First-principles data

rev-vdW-DF2 gives the reaction CH3CH2I* → C2H5* + I* on Ru(0001) precovered with 1.3 PhEt per nm² (1.59 nm² cell, PhEt: ethylbenzene) a length of the breaking C-I bond in the transition state of 2.72 Å, an imaginary frequency of the transition state (magnitude, rigid slab) of 301 cm⁻¹, a net charge on the adsorbate at the saddle point (Bader partitioning) of -0.18 e and a ZPE(TS) − ZPE(reactant state) of -0.10 eV.